{"compound": "double perovskite Ba2YBiO6", "space_group": "Fm-3m", "system": "gap: HSE06, wavelength: 589, thickness: 500", "method": "r2SCAN with spin-orbit coupling, by independent particles and with the shift to HSE06's gap, where absorption reaches 1 per μm", "remark": "0.49 eV above the gap", "absorption onset (α = 1 μm⁻¹) with SOC [eV]": 4.46}